NW2 (space group P63/mmc, hexagonal), for T = 300 K / r²SCAN / median mean free path of heat carriers: 140 nm / median speed of heat-carrying phonons: 2.2 km s⁻¹ / median lifetime of heat-carrying phonons: 49 ps
FLaO3Si (space group P-62c, hexagonal), for T = 600 K / r²SCAN / median mean free path of heat carriers: 6.3 nm / median speed of heat-carrying phonons: 2.7 km s⁻¹ / median lifetime of heat-carrying phonons: 2.7 ps
Na2Se2 (space group P63/mmc, hexagonal), for T = 300 K / r²SCAN+rVV10 / median mean free path of heat carriers: 9.0 nm / median speed of heat-carrying phonons: 1.8 km s⁻¹ / median lifetime of heat-carrying phonons: 4.9 ps
Ba3HfO9V2 (space group C2, monoclinic), for T = 300 K / r²SCAN+U / median mean free path of heat carriers: 41 nm / median speed of heat-carrying phonons: 3.0 km s⁻¹ / median lifetime of heat-carrying phonons: 12 ps
Ba3O9Te2 (space group R-3c, rhombohedral), for T = 300 K / r²SCAN / median mean free path of heat carriers: 2.2 nm / median speed of heat-carrying phonons: 1.8 km s⁻¹ / median lifetime of heat-carrying phonons: 1.4 ps
F7GeIn (space group P21, monoclinic), for T = 600 K / r²SCAN / median mean free path of heat carriers: 3.2 nm / median speed of heat-carrying phonons: 2.6 km s⁻¹ / median lifetime of heat-carrying phonons: 1.2 ps
O10Sc2Si3Sr (space group P21/m, monoclinic), for T = 600 K / r²SCAN / median mean free path of heat carriers: 16 nm / median speed of heat-carrying phonons: 3.3 km s⁻¹ / median lifetime of heat-carrying phonons: 4.8 ps
Na4O5U (space group I4/m, tetragonal), for T = 600 K / r²SCAN / median mean free path of heat carriers: 9.1 nm / median speed of heat-carrying phonons: 2.8 km s⁻¹ / median lifetime of heat-carrying phonons: 3.6 ps